Computed values

Within B2GP-PLYP-D3(BJ)//ωB97X-D3(BJ), the gas-phase dissociative ionization e⁻ + CdS → Cd + S⁺ + 2 e⁻ (remark: not checked against measurements) is found to have a 0 K thermochemical threshold energy of 11.25 eV. Within ωB97M-V//ωB97X-D3(BJ), the gas-phase ion-pair formation e⁻ + InBr3(NHMe2) → InBr3⁻ + HNMe2⁺ + e⁻ (remark: not checked against measurements) is found to have a 0 K thermochemical threshold energy of 7.20 eV. the gas-phase ion-pair formation e⁻ + Si(OMe)(OEt) → Si(OEt)⁺ + OCH3⁻ + e⁻ was studied in r²SCAN-D4//ωB97X-D3(BJ) (remark: not checked against measurements), where its 0 K thermochemical threshold energy equals 9.36 eV. dissociative ionization of gas-phase GeS2 by electron impact to give GeS⁺ + S + 2e⁻ was studied in CCSD(T)//ωB97X-D3(BJ) (remark: not checked against measurements), where its 0 K thermochemical threshold energy equals 12.65 eV.